{"compound": "Hf5Si3", "space_group": "P63/mcm", "system": "Zr substituting for Hf (15-fold site), 10% Zr", "method": "WC", "DOS within ~0.4 eV of EF [states/eV per atom]": 0.495}
{"compound": "ordered RhNiAs₀.₅P₀.₅", "space_group": "No. 99", "system": "Pt_Rh defect (next to 1 P), 1 in every 8 substituted", "method": "TM", "DOS within ~0.4 eV of EF [states/eV per atom]": 0.278}
{"compound": "Ti2C", "space_group": "R-3m", "system": "P substituting for C, 1 in 12", "method": "r²SCAN+D3(BJ)", "DOS within ~0.4 eV of EF [states/eV per atom]": 0.647}
{"compound": "Ta₂Ru₅Co", "space_group": "No. 123", "method": "PBEsol", "DOS within ~0.4 eV of EF [states/eV per atom]": 1.118, "isotropic shear modulus μ (Hill approximation) [GPa]": 134.9, "E_Hill [GPa]": 351.8, "stiffness matrix element C11 [GPa]": 412.6, "stiffness matrix element C12 [GPa]": 231.1, "stiffness matrix element C13 [GPa]": 249.6}
{"compound": "D0c Pt₃Al", "method": "r2SCAN", "DOS within ~0.4 eV of EF [states/eV per atom]": 0.478}
{"compound": "Ni₂AuCu", "space_group": "No. 119", "method": "r2SCAN", "DOS within ~0.4 eV of EF [states/eV per atom]": 0.874, "spin polarization near EF [%]": -64.03, "max. atomic spin moment ms [μ_B]": 0.709}
{"compound": "L10 NiFe", "system": "Sb_Fe defect, 1 in every 16 substituted", "method": "BEEF-vdW", "DOS within ~0.4 eV of EF [states/eV per atom]": 0.756, "spin polarization near EF [%]": -50.07, "total magnetization of the cell [μ_B]": 48.86, "max. atomic spin moment ms [μ_B]": 2.711}
{"compound": "CaIn₃", "space_group": "No. 194", "method": "r2SCAN", "DOS within ~0.4 eV of EF [states/eV per atom]": 0.483}
{"compound": "YScRhPt", "space_group": "No. 99", "system": "V_Sc⁰ defect, 32-atom supercell", "method": "PBEsol", "DOS within ~0.4 eV of EF [states/eV per atom]": 0.499}
{"compound": "Ti₃TaAl₄", "space_group": "No. 12", "method": "HSE06", "DOS within ~0.4 eV of EF [states/eV per atom]": 0.504}
{"compound": "Ba₃Cu₄P₄", "space_group": "No. 164", "method": "SOGGA", "DOS within ~0.4 eV of EF [states/eV per atom]": 0.446}
{"compound": "Y6CuSe3S2", "space_group": "C2/m", "system": "C substituting for S, 1 in 8", "method": "HSE06", "DOS within ~0.4 eV of EF [states/eV per atom]": 0.337}
{"compound": "NbWIr₂", "space_group": "No. 47", "system": "V_W⁰ defect, 32-atom supercell", "method": "r²SCAN+SOC", "DOS within ~0.4 eV of EF [states/eV per atom]": 0.739}
{"compound": "V3Mo5N8", "space_group": "P-6m2", "system": "Ti substituting for V (site 1 of 2), 16.7% Ti", "method": "PBEsol", "DOS within ~0.4 eV of EF [states/eV per atom]": 0.466, "spin polarization near EF [%]": -1.74, "total magnetization of the cell [μ_B]": 0.530, "max. atomic spin moment ms [μ_B]": 0.223}
{"compound": "ScZr₃Sb₂P₂", "space_group": "No. 8", "method": "HSE06", "DOS within ~0.4 eV of EF [states/eV per atom]": 0.379}
{"compound": "Mg₂FeO₄", "space_group": "No. 70", "system": "Fe_Mg⁰ defect, 28-atom supercell", "method": "MS1", "DOS within ~0.4 eV of EF [states/eV per atom]": 0.283, "spin polarization near EF [%]": 90.18, "total magnetization of the cell [μ_B]": 20, "max. atomic spin moment ms [μ_B]": 3.865}
{"compound": "RhSb3S8", "space_group": "R-3m", "method": "LDA", "DOS within ~0.4 eV of EF [states/eV per atom]": 0.423}
{"compound": "Sc₄InS₂", "space_group": "No. 63", "method": "HSE06", "DOS within ~0.4 eV of EF [states/eV per atom]": 0.482}
{"compound": "Ti₂RhPtGa₂", "space_group": "No. 187", "system": "Nb_Ti defect, doped with 25% niobium", "method": "LAK", "DOS within ~0.4 eV of EF [states/eV per atom]": 0.532}
{"compound": "MgIn₁₂Sn₃", "space_group": "No. 123", "system": "Sn_In⁰ defect (site 4 of 5), 32-atom supercell", "method": "PBEsol", "DOS within ~0.4 eV of EF [states/eV per atom]": 0.437}
{"compound": "Sr₂IrAuC", "space_group": "No. 123", "system": "Si_C defect, 1 in every 6 substituted", "method": "PBEsol", "DOS within ~0.4 eV of EF [states/eV per atom]": 0.375}
{"compound": "W₂RuNi", "space_group": "No. 123", "system": "Cu_Ru defect, 1 in every 8 substituted", "method": "r2SCAN", "DOS within ~0.4 eV of EF [states/eV per atom]": 0.579}
{"compound": "V₃Mn₄Si", "space_group": "No. 166", "system": "Sn_V defect (8-fold site), 1 in every 12 substituted", "method": "PBEsol", "DOS within ~0.4 eV of EF [states/eV per atom]": 0.648, "spin polarization near EF [%]": -35.77, "total magnetization of the cell [μ_B]": 4.927, "max. atomic spin moment ms [μ_B]": 0.798}
{"compound": "AgBiSb₂Te₄", "space_group": "No. 139", "method": "OFR2", "DOS within ~0.4 eV of EF [states/eV per atom]": 0.490}